crystal	space group	case	functional	remark	result
monoclinic hafnium(IV) oxide	-	N_O-Ba_Hf associate, charge +3, at a 3-fold site of O, C1 symmetry, local vibrational mode: the 2nd highest of 2, mainly a stretch of O-N	DFT-r2SCAN	its lab check passed, but had no case like this	harmonic wavenumber 1181 cm-1; harmonic wavenumber (¹⁵N in place of ¹⁴N at the defect's N) 1158 cm-1; harmonic wavenumber (¹⁸O in place of ¹⁶O at an O 1.28 Å from the defect's N) 1155 cm-1
conversion of adsorbed CH₂CH and adsorbed oxygen into adsorbed C₂H₂ and adsorbed OH on Pt(111)	-	-	r2SCAN+rVV10//rev-vdW-DF2	the same calculation in rev-vdW-DF2 missed its lab check	activation barrier from the separately adsorbed reactants 1.36 eV
gaseous OsF4	-	name: osmium tetrafluoride	PBE0-D3(BJ)//ωB97X-D3(BJ)	not checked against measurements; a ground state's spin is unsure	vertical ionization energy 11.55 eV; adiabatic ionization energy 11.13 eV; vertical electron affinity 3.74 eV; adiabatic electron affinity 3.81 eV
substitutional F on the O site in the W(110)/m-HfO₂(010)/W(110) metal–insulator–metal stack	-	monoclinic HfO₂ region, 9.7 Å away from the last atomic plane of the electrode at interface 1, bonded to 3×Hf, 9.4×10¹³ cm⁻²	LAK	one site in one model	charge state at the electrode's Fermi level 1 e; number of Bader electrons that the electrode gains from the defect 0.26; Bader charge of the F atom -0.82 e
SiHCl adsorbed on the Si-terminated NiSi₂(111) surface	-	-	rev-vdW-DF2	-	net Bader charge on the adsorbate -0.01 e; work function change on adsorption (one adsorbate per 1.15 nm²) 0.30 eV; highest harmonic wavenumber of the adsorbate 2109 cm-1
zinc-blende GeSi	-	Zn_Ge, ordered cell, defect charge -2	DFT-PBEsol	-	on-site force constant of Zn (in any direction) 9.4 eV/Å²
the gas-phase dissociative ionization e⁻ + AlMe2(CF3) → AlMe(CF3)⁺ (rearranged) + CH3 + 2 e⁻	-	-	CCSD(T)//ωB97X-D3(BJ)	not checked against measurements	thermochemical threshold energy at 0 K 9.33 eV
zinc-blende GaAs	F-43m	La on Ga's site, neutral, La relaxed off the site, 1e20 defects/cm³, 300 K, relaxation-time approximation	HSE06 (partly with r2SCAN force constants) + T-matrix and Boltzmann transport	the same calculation in r2SCAN missed its lab check; from a small supercell, whose images affect the defect strongly; rough, as an atom is too loosely held to be harmonic	phonon frequency (below which 50% of the heat is carried) 2.1 THz; phonon mean free path (below which 50% of the heat is carried) 68 nm
hydroxylated α-Al₂O₃(0001) surface with 15.3 bridging OH groups per nm²	-	cell's unreacted O-H bonds (16, held in place) around the step O-H* + SiMe3(NMe2) → O-SiMe3* + HNMe2, 1.4 nm² per periodic cell	PBEsol Born charges	not checked against measurements; rough, from few k-points	summed infrared intensity of their stretches (before the step, field normal to the surface) 97 km/mol
bare (110) face of tungsten	-	reaction Hf(NEtMe)4 → Hf(NEtMe)3* + NEtMe* (Hf(NEtMe)4 = tetrakis(ethylmethylamido)hafnium) at a full inhibitor layer of (dimethylamino)trimethylsilane (bound by SiMe3(NMe2) → SiC5H14N* + ½ H2; 2.0 per nm²), in-plane cell area 1.48 nm²	optB88-vdW//r2SCAN+rVV10	not checked against measurements; the inhibitors move aside, over an unknown barrier	transition-state energy (relative to the separated reactants) 1.44 eV; shift of the transition-state energy by the inhibitor (inhibited less uninhibited surface, each at its best site) 4.12 eV; reaction energy (from the separated reactants to the adsorbed products) 0.56 eV
hexagonal lanthanum sesquioxide	-	Y_La, N↑ − N↓ equivalent to 0 μB at q = 0 and 1 μB at q = -1	DD-r2SCAN	the host itself traps this carrier about as well	transition level above valence band (0/-1) 5.64 eV; transition level below conduction band (0/-1) 0.39 eV
a 6-atom Sn cluster on Ru(0001)	-	lowest form found, unreacted with the surface	r2SCAN+rVV10	this method missed its lab check	binding energy per atom against isolated adatoms (positive if bound) 0.17 eV; binding energy per atom against free atoms (positive if bound) 4.87 eV; energy to split into adsorbed clusters of 4 and 2 atoms 0.22 eV; energy to split into adsorbed clusters of 3 and 3 atoms 0.19 eV
rutile TiO2 with 7 Ge for Ti in 8 formula units	-	one quasi-random cell, stress-free, space group Immm, the ideal rutile cell's axes a ≤ b	DFT-PBEsol	not checked against measurements	lattice constant a 4.449 Å; lattice constant b 4.449 Å; lattice constant c 2.894 Å; volume per formula unit 28.65 Å³; largest deviation of a cell angle from 90° 0.2 degrees
amorphous InGaZnO4 of low density (4.75 g/cm³)	-	10 O atoms (those within 4 Å of the defect) at an O vacancy holding one H (charge -1; as H on metal; the missing O was bonded to 3 In; nearest metals In at 2.0 Å, In at 2.6 Å, In at 2.9 Å, Zn at 3.1 Å and In at 3.6 Å)	DFT-r2SCAN	not checked against measurements; a learned potential made the glass; metals trap two of the electrons, and in HSE06 such forms are almost never as stable as charge +1; without the cell's charged background, about 0.2 eV higher per unit of positive charge	mean initial-state O 1s binding-energy shift (relative to the same atoms without the defect) 0.17 eV
reaction Mo(CH2CHCH2)Cp(CO)2* → Mo(cyclo[CCHCHCHCH])(CH2CHCH2)(CO)2* + H* on Mo(110) precovered with 4.6 H per nm²	-	slab cell with a surface area of 1.75 nm²	RPBE//rev-vdW-DF2	the barrier may be far too high, as the path may not begin at the reactant's lowest pose	energy of the transition state relative to the gas-phase reactant -0.76 eV; energy of the transition state less that on the clean surface, both relative to the gas 0.29 eV
interstitial H in a non-crystalline In-Ga-Zn mixed oxide (In:Ga:Zn = 2:3:1 by moles of metal)	-	174-atom supercell, sample 8, EF at the CBM, referenced to ½H₂	DD-PBE0	a learned potential made the glass; not checked against measurements	formation energy at the most stable site (charge +1) -0.56 eV; formation energy at the most stable site (charge -1, counting only the hydride at -1) 0.11 eV; formation energy at the most stable site (charge -1, as a hydroxyl beside two trapped electrons) -0.49 eV